First-principles data

1. 4H-SiC(0001), with one H on each top Si atom, reaction Si-H* + MoCl5 → Si-Cl* + MoHCl4, 0.98 nm² cell: r2SCAN+rVV10 (remark: on the hexagonally stacked one of this polytype's two terraces) dTS(Si–Cl) of the bond formed in the reaction 2.75 angstrom, dTS(Mo–H) of the bond formed in the reaction 1.90 angstrom, dTS(Si–H) of the bond cleaved in the reaction 1.89 angstrom, dTS(Mo–Cl) of the bond cleaved in the reaction 2.41 angstrom, lower bound on ν_imag of the transition state 214 1/cm, zero-point correction to the activation energy measured from the separated reactants -0.06 eV
2. Si0.5Ge0.5(100)-(2×1) with the dangling bond of each dimer atom saturated by one H, reaction Si-H* + MoOCl4 → Si-Cl* + MoHOCl3, 1.22 nm² supercell: r2SCAN+rVV10 (remark: one random arrangement of the alloy) dTS(Si–Cl) of the bond formed in the reaction 2.22 angstrom, dTS(Mo–H) of the bond formed in the reaction 1.76 angstrom, dTS(Si–H) of the bond cleaved in the reaction 1.95 angstrom, lower bound on ν_imag of the transition state 45 1/cm